compound	theory	remark	two-dimensional carrier density n_2D [10¹²/cm²]	mean energy barrier height [eV]	smallest buckling amplitude among the nitride planes [Å]	2DEG depth z_2DEG [Å]	intersubband spacing [eV]
TiC on GaN with a 14-plane AlN interlayer (strain −2.4%, indium in plane no. 2 of the channel)	PBEsol	planes in order from the GaN	18.8	2.34	0.60	3.62	1.06